We ran r²SCAN+rVV10 on a previously adsorbate-free noncrystalline HfO2 surface in which 10.0 oxygen atoms per nm² have been exchanged for sulfur (1.20 nm² cell) (remark: a rebuilt layer, which a real surface needn't reach; one patch of a glass that a learned potential made; the slab may be too thin) and found that its mean Bader charge before modification of surface Hf bonded to 1 S of the added atoms is 2.70 e, its mean Bader charge of surface Hf bonded to 1 added S, after modification is 2.64 e, its pre-modification average Hf–O back-bond distance (bonds that remain unbroken) at surface Hf sites that bind 1 added S is 2.121 angstrom and its mean interatomic distance along intact Hf–O back bonds in the modified surface, for surface Hf binding 1 added S is 2.113 angstrom. When F-adsorbed Si(100) (θ = 8.5 F/nm², clean starting surface: p(2×2), buckled dimers) (1.18 nm² cell) is calculated with r²SCAN+rVV10 (remark: a rebuilt layer, which a real surface needn't reach), the mean Bader charge before modification of surface Si bonded to 1 F of the added atoms is -0.01 e, the mean Bader charge of surface Si bonded to 1 added F, after modification is 0.92 e, the initial mean bond distance to back-bonded Si neighbors, intact bonds, for surface Si that takes up 1 added F is 2.352 angstrom and the avg. Si-Si back bond length, modified surface, intact bonds, surface Si with 1 added F is 2.375 angstrom. We ran r²SCAN+rVV10 on a structurally rearranged OH-functionalized amorphous Al2O3 surface following OH-to-Br ligand exchange at 5.4 nm⁻² (1.11 nm² cell) (remark: a rebuilt layer, which a real surface needn't reach; one patch of a glass that a learned potential made) and found that its mean Bader charge before modification of surface Al bonded to 1 Br of the added atoms is 2.59 e, its mean Bader charge of surface Al bonded to 1 added Br, after modification is 2.54 e, its pre-modification average Al–O back-bond distance (bonds that remain unbroken) at surface Al sites that bind 1 added Br is 1.841 angstrom and its mean interatomic distance along intact Al–O back bonds in the modified surface, for surface Al binding 1 added Br is 1.821 angstrom.